Within detailed balance with unit sticking on optB88-vdW//rev-vdW-DF2, CH2CCH2 adsorbed on Ru(10-11) (remark: the same calculation in rev-vdW-DF2 missed its lab check on binding energies) is found to have a log10 of the desorption rate constant in s⁻¹ (200 °C) of -11.0, a log10 of the desorption rate constant in s⁻¹ (300 °C) of -6.0 and a log10 of the desorption rate constant in s⁻¹ (400 °C) of -2.5. Shear displacement of 1/2[1$\bar{1}$0] across the (111) slip plane in aluminum arsenide (AlAs) [No. 216] (shuffle-set slip, 2×10²⁰ valence-band holes per cubic centimeter) was studied in LDA on r²SCAN geometries (remark: not checked against measurements), where its unstable stacking fault energy (also relaxed sideways) equals 933 mJ/m². Within B2GP-PLYP-D3(BJ)//ωB97X-D3(BJ), the gas-phase dissociative electron attachment e⁻ + SiFCl3 → SiCl3⁻ + F (remark: not checked against measurements) is found to have a thermochemical threshold energy at 0 K of 3.69 eV. Within r²SCAN+rVV10//rev-vdW-DF2, Nb$_{3}$B$_{2}$ [No. 127] (remark: not checked against measurements) is found to have a harmonic enthalpy of formation at 298 K of -0.734 eV/atom. Within hybrid DFT (HSE06), Pt on Si's site in beta-Si3N4 [P63/m] (in its lowest form at each charge) (remark: the supercell may bias an open shell's anisotropy; not checked against measurements) is found to have a change in formation energy at a hydrostatic volume change of -1.5% (charge +1, Fermi level at the valence band top) of 135 meV, a change in formation energy at a hydrostatic volume change of +1.5% (charge +1, Fermi level at the valence band top) of -139 meV, a change in formation energy at -2% biaxial strain in the (001) plane (charge +1, Fermi level at the valence band top) of 251 meV, a change in formation energy at +2% biaxial strain in the (001) plane (charge +1, Fermi level at the valence band top) of -331 meV, a change in formation energy at -1% strain under uniaxial stress along [100] in the most favourable orientation (charge +1, Fermi level at the valence band top) of -48 meV and a change in formation energy at +1% strain under uniaxial stress along [100] in the most favourable orientation (charge +1, Fermi level at the valence band top) of -167 meV. Within hybrid DFT (HSE06), interstitial H next to interstitial H in Cu2O [Pn-3m] (in its lowest form at each charge) (remark: not checked against measurements) is found to have a change in formation energy at a hydrostatic volume change of -1.5% (charge 0) of 152 meV, a change in formation energy at a hydrostatic volume change of +1.5% (charge 0) of -184 meV, a change in formation energy at -2% biaxial strain in the (001) plane in the most favourable orientation (charge 0) of -48 meV, a change in formation energy at +2% biaxial strain in the (001) plane in the most favourable orientation (charge 0) of -133 meV, a change in formation energy at -1% strain under uniaxial stress along [110] in the most favourable orientation (charge 0) of -24 meV and a change in formation energy at +1% strain under uniaxial stress along [110] in the most favourable orientation (charge 0) of -53 meV. Within HSE06 ΔSCF on r²SCAN+rVV10 geometries, a C atom (in a molecule with no bond to the surface; bonded to H and 2 C; one of 4 alike) of intact adsorbed benzotriazole on amorphous SiO$_{2}$ bearing 4.1 OH groups per square nanometer (0.69 nm⁻² coverage) (remark: not checked against measurements; one small patch, and a learned potential made the glass; the surface is metastable, as it has a lower form) is found to have a core-level C 1s binding-energy shift (relative to C bonded to H and 2 C in gaseous benzotriazole, 1.38 and 1.41 Å from its heavy neighbours) of -0.59 eV. Within r²SCAN+rVV10, an m-Hf$_{0.5}$Zr$_{0.5}$O$_{2}$ (111) slab in vacuum (P21/c, 2 cation layers) (49 Å² in-plane cell with alternate Hf and Zr layers, 4 O replaced by 4 × 2 F at each of the two surfaces) (remark: the same calculation in HSE06 missed its lab check; it may have no barrier to the lower form; only metastable; the k-mesh can miss a band edge) is found to have an ionisation energy (from the bulk band edge, face with the higher vacuum level) of 10.10 eV and an ionisation energy (from the bulk band edge, face with the lower vacuum level) of 10.07 eV. Within rev-vdW-DF2, one I atom filling a single Ni vacancy 2.1 Å beneath the Al/Ni-terminated (110) facet of NiAl (remark: this method missed its lab check on pure metals; metastable, as a structure with a displaced host atom lies over 1 eV lower) is found to have a substitution energy (I taken from gaseous HI minus ½ H2, Ni returned to ferromagnetic solid Ni) of 4.72 eV and a segregation energy (from the like site 4.2 Å deep, negative if this site is favored) of -1.22 eV. Within r²SCAN+rVV10, the band of the wag of BH2 bonded to two Ge (one mode per cell) at the reacting site after the step BH3(g) + H* → BH2* + H2(g) (at a surface Ge atom next to Ge) on H-covered Si(001)-2×1 (2.4 nm² cell) (remark: not checked against measurements; this method's intensities are noisy on Si and Ge, and weak ones by twofold or more; the product may have lower forms) is found to have an infrared intensity (per cell, field normal to the surface) of 3.6 km/mol. Within r²SCAN-D4//ωB97X-D3(BJ), the gas-phase reaction SiCl3(CH2CH2CH3) + Si(O)(OSiH3)3 → SiCl3(CH2CH2CH2) + Si(OH)(OSiH3)3 (second reactant: a molecular model of a non-bridging oxygen, which is an Si-O radical; surface modeled: silica) (remark: not checked against measurements) is found to have an activation enthalpy at 298 K (from separated reactants, doublet path) of -38.6 kJ/mol. the gas-phase reaction VCl4 → VCl3 + Cl was studied in a collision-limit estimate on r²SCAN-D4//PBE0-D3(BJ) (remark: not checked against measurements), where its log10 of an upper bound on the high-pressure rate constant in s⁻¹ (200 °C) equals -19.8, its log10 of an upper bound on the high-pressure rate constant in s⁻¹ (300 °C) equals -13.4 and its log10 of an upper bound on the high-pressure rate constant in s⁻¹ (400 °C) equals -8.8. Within ωB97M-V/SMD//B3LYP-D4 with 12 explicit outer waters, the aqueous-phase ligand substitution step [Ni(NH$_{3}$)$_{3}$(H$_{2}$O)$_{3}$]²⁺ + NH$_{3}$ ⇄ [Ni(NH$_{3}$)$_{4}$(H$_{2}$O)$_{2}$]²⁺ + H$_{2}$O (remark: this method missed its lab check; the method's mean absolute error on like measurements is 1.8 log units) is found to have a log10 of the binding constant at 25 °C of 2.7 and a standard Gibbs energy of reaction at 25 °C of -15.5 kJ/mol. AlN [P63mc] (wurtzite structure, under a constant hydrostatic tension of 2 GPa, in tension along [0001], other stresses relaxed, stress and strain counted from the hydrostatic state) was studied in HSE06 on r²SCAN geometries (remark: not checked against measurements), where its ideal tensile strength (estimated at r2SCAN's peak strain) equals 40.1 GPa. Within DFT (r2SCAN), N on O's site in amorphous InGaZnO4 of low density (5.53 g/cm³) (charge -1, as a nitride ion, with N bonded to Ga at 1.88 Å, In at 2.09 Å, In at 2.16 Å, In at 2.20 Å) (remark: a learned potential made the glass) is found to have a highest harmonic wavenumber of the defect's atoms, with the host held of 671 cm-1 and a Bader charge of that N of -1.58 e. interstitial H near the interface of nitrided SiO2 on the polar faces of 4H-SiC (1.0 Å into the amorphous SiO2 from interface 2, the C face, (000-1), of 4H-SiC against nitrided SiO2, bonded to 1 O at charge +1, bonded to 1 O at charge -1) was studied in hybrid DFT (HSE06) (remark: one site in one model; shallow levels aren't counted; the H stays a proton, with its electrons on the stack's own atoms), where its stable charge with the Fermi level at the VBM of 4H-SiC equals 1 e and its stable charge with the Fermi level at the CBM of 4H-SiC equals -1 e. Within RPBE, substitutional Rh (RhCo) in cobalt (Co) [No. 225] (remark: this method missed its lab check) is found to have a relaxation volume of 4.2 Å³, a slope of the formation energy with tensile biaxial strain in the (111) plane of -72 meV/% and a slope of the formation energy with tensile strain under uniaxial stress along [100] of -13 meV/%. Within rev-vdW-DF2, a 5-layer stack of WS2 in AbA CaC BcB CbC BaB stacking (site letters run upward through the stack, cations lowercase and anions uppercase) (remark: not checked against measurements) is found to have a lattice constant (fixed at the lone layer's) of 3.170 Å, an interlayer binding energy (per interface) of 22.62 meV/Å², an electrostatic potential step (vacuum above minus below) of 61.1 mV and an out-of-plane 2D polarization (positive upward) of 0.541 pC/m. Dicarbonyl(methylcyclopentadienyl)(nitrosyl)molybdenum adsorbed on a full inhibitor layer of aniline (bound by aniline + OH* → C6H6N* + H2O; 4.5 per nm²) on amorphous Al$_{2}$O$_{3}$ surface bearing 7.2 OH groups per nm² (1.11 nm² of surface per supercell) was studied in transition-state theory on HSE06-D3(BJ)//r²SCAN+rVV10 (remark: not checked against measurements; one patch of a glass that a learned potential made; the slab has a lower form; with estimated vibrations), where its log10 of the rate constant of molecular desorption in s⁻¹ (150 °C) equals 11.6 and its log10 of the rate constant of molecular desorption in s⁻¹ (250 °C) equals 12.8. The reaction H* + H* → H2(g) (recombinative desorption) at neighbouring atoms of two dimers in one row (Ge-H and Ge-H) on otherwise clean pseudomorphic Si$_{0.5}$Ge$_{0.5}$(001)-2×1 on Si (−2.0% in-plane strain) (slab model with a 2.36 nm² lateral cell) was studied in r²SCAN+rVV10 (remark: this method missed its lab check on barriers; a state with two lone dangling bonds may have a lower, spin-polarized form; one random arrangement of the alloy), where its activation barrier equals 1.42 eV and its reverse barrier (from the adsorbed products) equals 0.49 eV. substitutional Ag at a site 3.6 Å below the Cu(100) surface was studied in rev-vdW-DF2 (remark: this method missed its lab check on pure metals), where its substitution energy (Ag taken from solid Ag, Cu returned to solid Cu) equals 0.40 eV and its segregation energy (from the like site 5.4 Å deep, negative if this site is favored) equals 0.00 eV. Within transition-state theory on r²SCAN+rVV10, the reaction OH* + MeSH → SMe* + H2O (MeSH = methanethiol) on amorphous HfO2 with 6.7 OH per nm² (1.19 nm² cell, gas at 10 Pa) (remark: this method missed its lab check on sticking probabilities; an unconfirmed saddle; one patch of a glass that a learned potential made; the product isn't quite the equation's; the saddle may be that of another motion; with estimated vibrations) is found to have a log10 of the net rate per site in s⁻¹, ignoring competing reactions (150 °C) of 1.9, a log10 of the net rate per site in s⁻¹, ignoring competing reactions (250 °C) of 2.3, a log10 of the net rate per site in s⁻¹, ignoring competing reactions (350 °C) of 2.5 and a log10 of the net rate per site in s⁻¹, ignoring competing reactions (450 °C) of 2.4. Within r²SCAN+rVV10, a surface Ir atom (bonded to 9 Ir, and to Cl of the adsorbate; 1.2 Å below the adsorbate-free surface's top heavy atom) beside reacted AlMeCl2 (split into AlCl2 (on Ir and O) and CH3 (on O)) on Ir(111)-(2×2)-O (θ = 1/4, fcc sites) (0.98 nm⁻² coverage) (remark: other products may be lower) is found to have a shortest bond length Ir-Ir of 2.70 Å, a longest bond length Ir-Ir of 2.76 Å and a bond length Ir-Cl (to the adsorbate) of 2.46 Å. Within DFT (r2SCAN), an (100)-oriented 180° domain boundary in polar orthorhombic ZrO$_{2}$, space group Pca2_1 (with the tetragonal pattern reversed and the polar layers in register, at +2% biaxial strain across the polar axis) (remark: not checked against measurements) is found to have a wall energy of 352 mJ/m², a barrier for the whole wall to move one step (with oxygen crossing the cation plane) of 13.4 mJ/m² and a change in polarization across the wall (with oxygen crossing the cation plane) of 145.1 μC/cm². the gas-phase dissociative electron attachment e⁻ + GeCl3(NHMe) → GeCl2(NHMe) + Cl⁻ was studied in PBE0-D3(BJ)//ωB97X-D3(BJ) (remark: not checked against measurements), where its thermochemical threshold energy at 0 K equals 0.23 eV. the Ti + W system (two neutral atoms in free space) (spin-polarized (unrestricted), lowest state found) was studied in scalar-relativistic r²SCAN, where its net number of unpaired spins (0.3 Å apart) equals 2, its net number of unpaired spins (0.35 Å apart) equals 0.00, its net number of unpaired spins (0.4 Å apart) equals 0.00, its net number of unpaired spins (0.45 Å apart) equals 0.00, its net number of unpaired spins (0.5 Å apart) equals 0.00 and its net number of unpaired spins (0.6 Å apart) equals 0.00. gaseous Mo(OH) (name: hydroxomolybdenum) was studied in CCSD(T)//ωB97X-D3(BJ) (remark: not checked against measurements), where its vertical ionization energy equals 7.65 eV, its adiabatic ionization energy equals 7.58 eV, its vertical electron affinity equals 0.76 eV, its adiabatic electron affinity equals 0.80 eV and its anion vertical detachment energy equals 0.81 eV. Within r²SCAN on r²SCAN+rVV10 geometries, a C atom (in CO; bonded to O, and to 3 Rh of the surface; one of 2 alike) of reacted W(CO)6 (split into C4O4W (on Rh) and 2 × CO (on Rh)) on clean Rh(111) (1.01 nm⁻² coverage) (remark: other products may be lower) is found to have a Bader charge of C (ground state) of 0.77 e, a Bader charge of C (with the core hole, counting its charge) of 0.07 e, an adsorbate's gain of Bader electrons with the core hole (which overstates the charge transfer) of 1.16 and a range of the initial-state C 1s shifts over the like atoms (highest less lowest) of 0.07 eV. Within r²SCAN + Landauer transport, the Σ3 (55-1)/(117)[1-10] asymmetric tilt grain boundary in rock-salt HfN (remark: this method missed its lab check on pure metals' clean boundaries; may not be converged) is found to have a specific resistance of 1.87 fΩ m², a mean electron reflection probability (incident from the (55-1) grain) of 68.7 %, a mean electron reflection probability (incident from the (117) grain) of 66.7 % and a Landauer conductance per area of 0.3619 ×10¹⁵ S/m². cyclo[CH(SiCl$_{2}$)CHCHCHCH]* + * → cyclo[CH(SiCl)CHCHCHCH]* + Cl* on CoSi$_{2}$(110) (Co/Si-terminated) was studied in optB88-vdW//rev-vdW-DF2 (remark: not checked against measurements), where its reaction energy (each species adsorbed separately) equals 0.22 eV. Within LAK, Pt$_{3}$Bi$_{2}$S$_{2}$ [No. 199] (r2SCAN-relaxed structure) is found to have a product ρλ of resistivity and mean free path (constant mean free path) of 36.1 ×10⁻¹⁶ Ω m². Within ωB97M-V//ωB97X-D3(BJ), the gas-phase dissociative ionization e⁻ + MoCl2(NCMe) → MoCl2 + MeCN⁺ + 2 e⁻ (NCMe: acetonitrile) (remark: not checked against measurements; unsure, as CCSD(T) disagrees) is found to have a thermochemical threshold energy at 0 K of 13.44 eV.